An O atom (neighbours Zn at 2.01 Å (which has 4 O), Zn at 2.10 Å (4 O), In at 2.13 Å (4 O), In at 2.28 Å (6 O); 2.85 Å from the defect) at an O vacancy (charge 0; the missing O was bonded to 1 In, 1 Ga and 2 Zn; nearest metals Ga at 1.6 Å, Zn at 1.8 Å, In at 2.2 Å, Zn at 2.6 Å and Ga at 3.5 Å) in low-density non-crystalline InGaZnO4 (mass density 5.53 g/cm³) was studied in HSE06 on r2SCAN geometries (remark: such values missed their lab check; a learned potential made the glass), where its nuclear quadrupole coupling constant C_Q of ¹⁷O equals 2.40 MHz and its quadrupolar asymmetry parameter ηQ equals 0.50.

Within HSE06 on r2SCAN geometries, an O atom (bonded to 1 In, 1 Ga and 1 Zn; 3.78 Å from the defect) at interstitial H (charge +1; as a hydroxyl; nearest metals In at 2.4 Å, In at 2.5 Å, Ga at 2.6 Å, In at 2.8 Å and In at 3.0 Å) in amorphous phase of In-Ga-Zn-O with 2:1:1 cation stoichiometry (remark: such values missed their lab check; a learned potential made the glass) is found to have a nuclear quadrupole coupling constant C_Q of ¹⁷O of 5.53 MHz.

An O atom (bonded to 2 In, 1 Ga and 1 Zn; 2.85 Å from the defect) at an O vacancy holding one H (charge -1; as H on metal; the missing O was bonded to 1 In and 3 Zn; nearest metals Zn at 1.6 Å, Zn at 1.8 Å, In at 2.0 Å, Zn at 2.2 Å and Zn at 3.1 Å) in amorphous phase of In-Ga-Zn-O with 5:1:6 cation stoichiometry was studied in HSE06 on r2SCAN geometries (remark: such values missed their lab check; a learned potential made the glass; it may ionize in a larger cell; metals trap two of the electrons, and in HSE06 such forms are almost never as stable as charge +1), where its nuclear quadrupole coupling constant C_Q of ¹⁷O equals 1.76 MHz.

Within HSE06 on r2SCAN geometries, an O atom (bonded to 4 In at 2.12 to 2.27 Å) in amorphous phase of In-Ga-Zn-O with 4:2:3 cation stoichiometry (undefected host, quenched structure no. 4) (remark: such values missed their lab check; a learned potential made the glass) is found to have a nuclear quadrupole coupling constant C_Q of ¹⁷O of -3.56 MHz.

Within LAK on r2SCAN geometries, an O atom (bonded to 1 In, 1 Ga and 1 Zn; 3.66 Å from the defect) at interstitial H (charge -1; as H on metal; nearest metals Zn at 1.6 Å, In at 2.1 Å, Zn at 2.6 Å, Zn at 2.7 Å and Zn at 3.1 Å) in amorphous phase of In-Ga-Zn-O with 3:1:2 cation stoichiometry (remark: such values missed their lab check; a learned potential made the glass; usually not the lowest form at this charge) is found to have a nuclear quadrupole coupling constant C_Q of ¹⁷O of 4.83 MHz.